Compound  Symmetry  Case  Method  Remark  Result
half-Heusler MgNiSb  F-43m, cubic  (110)-oriented single crystal, current direction [1-10], completely diffuse boundary scattering at the surfaces  r2SCAN + a Boltzmann size-effect model  not checked against measurements; its bulk resistivity comes from a calculation that missed its lab check  ρ_film (5 nm, 295 K) 15.9 μΩ-cm; ρ_film (10 nm, 295 K) 12.6 μΩ-cm; ρ_film (20 nm, 295 K) 10.6 μΩ-cm
hexagonal rhenium diboride  -  (11-20) single crystal, in-plane transport perpendicular to [1-100], fully diffuse surface scattering (p = 0)  r2SCAN + a Boltzmann size-effect model  not checked against measurements; its bulk resistivity comes from a calculation that missed its lab check  ρ_film (5 nm, 295 K) 5.13 μΩ-cm; ρ_film (10 nm, 295 K) 4.01 μΩ-cm; ρ_film (20 nm, 295 K) 3.41 μΩ-cm
palladium zinc phosphide (Pd5ZnP)  P4/mmm, tetragonal  (101)-oriented single crystal, current direction [010], completely diffuse boundary scattering at the surfaces  r2SCAN + a Boltzmann size-effect model  not checked against measurements; its bulk resistivity comes from a calculation that missed its lab check  ρ_film (5 nm, 295 K) 26.9 μΩ-cm; ρ_film (10 nm, 295 K) 20.1 μΩ-cm; ρ_film (20 nm, 295 K) 16.4 μΩ-cm
B2 ScPd  -  single-crystalline, specularity parameter p = 0, average over crystal orientations  PBEsol + a Boltzmann size-effect model  not checked against measurements; its bulk resistivity comes from a calculation that missed its lab check  ρ_film (5 nm, 295 K) 19.4 μΩ-cm; ρ_film (10 nm, 295 K) 15.4 μΩ-cm; ρ_film (20 nm, 295 K) 13.4 μΩ-cm; ρ_film (50 nm, 295 K) 12.3 μΩ-cm
β-LiPb  Pm-3m  averaged over orientations, single crystal with fully diffuse surfaces  PBEsol + a Boltzmann size-effect model  not checked against measurements; its bulk resistivity comes from a calculation that missed its lab check; the phonons aren't converged; the lattice has imaginary phonons at 295 K in one or more functionals  ρ_film (5 nm, 295 K) 22.0 μΩ-cm; ρ_film (10 nm, 295 K) 17.0 μΩ-cm; ρ_film (20 nm, 295 K) 14.7 μΩ-cm; ρ_film (50 nm, 295 K) 13.4 μΩ-cm
L21 Rh2CuSn  -  (110) single crystal, in-plane transport perpendicular to [1-10], fully diffuse surface scattering (p = 0)  r2SCAN + a Boltzmann size-effect model  not checked against measurements; its bulk resistivity comes from a calculation that missed its lab check  ρ_film (5 nm, 295 K) 14.5 μΩ-cm; ρ_film (10 nm, 295 K) 10.5 μΩ-cm; ρ_film (20 nm, 295 K) 8.02 μΩ-cm
dinickel boride  I4/mcm, tetragonal  (111)-oriented single crystal, current direction [10-1], completely diffuse boundary scattering at the surfaces  r2SCAN + a Boltzmann size-effect model  not checked against measurements; its bulk resistivity comes from a calculation that missed its lab check  ρ_film (5 nm, 295 K) 16.7 μΩ-cm; ρ_film (10 nm, 295 K) 12.4 μΩ-cm; ρ_film (20 nm, 295 K) 10.2 μΩ-cm
purple plague (AuAl2)  -  single-crystalline, specularity parameter p = 0, average over crystal orientations  PBEsol + a Boltzmann size-effect model  not checked against measurements; its bulk resistivity comes from a calculation that missed its lab check  ρ_film (5 nm, 295 K) 15.0 μΩ-cm; ρ_film (10 nm, 295 K) 10.6 μΩ-cm; ρ_film (20 nm, 295 K) 8.19 μΩ-cm; ρ_film (50 nm, 295 K) 6.66 μΩ-cm